Calculated properties

HSE06 predicts that a P-for-Ge substitution complexed with O at an interstitial site (P_Ge–Oᵢ) in zinc-blende Si₀.₅Ge₀.₅ (space group No. 216) (an ordered alloy, charge 0, spin 1/2, about Cs symmetry, nucleus: Si with 1 P at 2.32 Å and 3 Ge at 2.37 to 2.41 Å, 2.32 Å from the atom with the most spin, mean of 2 alike) (remark: this charge is never the stable one; probably depends on the cell's size; sensitive to the k-mesh) has a net spin on the atom (in its Voronoi cell) of 0.070 electrons, a net s spin on the atom (in its PAW sphere) of 0.007 electrons, a net p spin on the atom (in its PAW sphere) of 0.017 electrons and a net d spin on the atom (in its PAW sphere) of 0.002 electrons.

RPBE//rev-vdW-DF2 gives CH₃OH* dissociation to CH₃O* + H* on (CH₃)₃CN/Mo(321) with 3.0 (CH₃)₃CN species/nm² (A = 1.67 nm²) (remark: the layer has a lower arrangement that the search missed; the search may have missed a lower arrangement of the layer; the clean surface's cell may differ in width) an energy of the transition state less that on the clean surface, both relative to the gas of 0.46 eV.

HSE06 predicts that B at an interstitial site (Bᵢ) in GaP (in the lowest-energy configuration along its migration path) (remark: a rival form or path lies close; not checked against measurements) has a lowest principal value of the elastic dipole (positive if it expands the crystal) (charge -1, Fermi level at the valence band top) of -2.4 eV, a middle principal value of the elastic dipole (positive if it expands the crystal) (charge -1, Fermi level at the valence band top) of 1.2 eV and a highest principal value of the elastic dipole (positive if it expands the crystal) (charge -1, Fermi level at the valence band top) of 18.4 eV.

r2SCAN ΔSCF on HSE06+D3(BJ) geometries predicts that an O atom (bonded to 3 Hf at 2.00 to 2.20 Å; 1.1 Å from the defect's centre; 3.4 Å into the amorphous HfO2 from the interface) at an O vacancy (charge +2; 4.2 Å into the amorphous HfO2 from the interface) in a stack of amorphous HfO2 on monolayer WSe2 (remark: atoms' shifts narrowly missed their lab check; one small model of the interface; atoms move off their sites) has a core-level O 1s binding-energy shift (relative to the mean line inside the amorphous HfO2 without the defect) of 0.26 eV.

binary-encounter-Bethe (BEB) theory on G0W0 levels//ωB97X-D3(BJ) gives gaseous OsO2Cl2 (name: dichlorodioxoosmium) (remark: not checked against measurements) an electron-impact ionization rate coefficient (Maxwellian electrons, kT = 2 eV) of 2.2e-16 m³/s, an electron-impact ionization rate coefficient (Maxwellian electrons, kT = 3 eV) of 2.1e-15 m³/s, an electron-impact ionization rate coefficient (Maxwellian electrons, kT = 5 eV) of 1.6e-14 m³/s and an electron-impact ionization rate coefficient (Maxwellian electrons, kT = 10 eV) of 9e-14 m³/s.

transition-state theory on r2SCAN+rVV10 gives an Al self-adatom on Al(111) with 25 at.% Cu in the outermost layer (remark: not checked against measurements; the added element's arrangement is assumed; the prefactor is assumed, and may be tenfold off) a rate per path of exchange with a surface atom (25 °C) of 640000 s⁻¹, a rate per path of exchange with a surface atom (100 °C) of 1.7e+07 s⁻¹, a rate per path of exchange with a surface atom (250 °C) of 6.8e+08 s⁻¹ and a rate per path of exchange with a surface atom (400 °C) of 5.3e+09 s⁻¹.

DD-PBE0 on HSE06 geometries predicts that a Be-for-Al substitution complexed with a Ge-for-Al substitution (Be_Al–Ge_Al) in AlN (charge +1, spin 1/2, about C1 symmetry, nucleus: Ge with 4 N at 1.87 to 1.88 Å, part of the defect, 3.75 Å from the atom with the most spin) has a net spin on the atom (in its Voronoi cell) of 0.000 electrons.

RPBE//r2SCAN+rVV10 gives the etch reaction CuI(s) + CH4(g) → Cu(CH3)(g) + HI(g) of bulk crystalline CuI (space group F-43m) (remark: only r2SCAN+rVV10 has a lab check's verdict) an overall reaction energy per atom removed of 3.12 eV.

r2SCAN+rVV10//rev-vdW-DF2 gives the decomposition of Al(C₂H₅)₃* to Al(C₂H₅)₂* + C₂H₅* on the (110) face of IrAl terminated by both aluminum and iridium and carrying 3.9 Al adatoms per square nanometer (A = 1.02 nm²) (remark: the same calculation in rev-vdW-DF2 missed its lab check on clean surfaces' barriers; no saddle was found on the path; a reactant or product has no intact minimum) an energy of the proposed path's top relative to the gas-phase reactant of -1.99 eV.

rev-vdW-DF2 predicts that the reaction HfH(NH2)(Cp)* → Hf(NH2)(Cp)* + H* on Hf/N-terminated HfN(100) (remark: this method puts whole depositions too far uphill) has a reaction energy (each species adsorbed separately) of 0.60 eV.

HSE06 on r2SCAN geometries predicts that Zr_Zn-doped Zn₂SnO₄ (P₄₁₂₂) at 6.25% site fraction, 1.5×10²¹ Zr/cm³ (periodically repeated neutral dopants, site with 6 O neighbors and point symmetry 2, r2SCAN lattice constants of the pristine host, no SOC) (remark: not checked against measurements) has a calculated band gap of the undoped host of 3.226 eV.

LAK on r2SCAN geometries predicts that a Zn atom (bonded to 4 O; 2.29 Å from the defect) at interstitial H (charge -1; as H on metal; nearest metals Zn at 1.6 Å, Zn at 1.7 Å, Zn at 2.3 Å, Zn at 2.5 Å and Ga at 2.9 Å) in amorphous gallium-zinc oxide (1:2 Ga:Zn) (remark: such values missed their lab check; a learned potential made the glass; usually not the lowest form at this charge) has a quadrupole coupling C_Q of ⁶⁷Zn of 11.2 MHz.